| compound | case | theory | longest C–N bond in the adsorbed species [Å] |
|---|---|---|---|
| Al(N(CH3)2)(iPr-amd) adsorbed on Al/Co-terminated CoAl(110) | iPr-amd: N,N'-diisopropylacetamidinate | rev-vdW-DF2 | 1.48 |